Calculated properties

According to PBE0, O substituting for N (next to 3 Ge) in Ge3Si3N8 (space group P-6) (6.25% O) (remark: doubtful) has a net spin magnetisation per cell of 0.000 μB and a highest spin moment of any atom of 0.000 μB.
According to PBE, RuNiSi2 (space group P21) (remark: doubtful: it includes the strain energy of another functional's geometry) has a formation energy per atom of -0.58 eV per atom.
According to MACE-MPA-0 (machine-learned potential), Ta2WRu (space group P4/mmm) has a bulk modulus K of 285 GPa.
According to PBE, the (010) surface plane of marcasite FeTe$_{2}$ (15.6 Å film) (remark: doubtful) has a ⟨d$_{NN}$⟩ of 2.519 Å, a slab thickness between the outermost nuclei of 14.46 Å and a shortest interatomic distance of 2.427 Å.